rhombohedral KSbS2 in R-3m, no. 166 by DFT-LDA => volume 25 Å³ per atom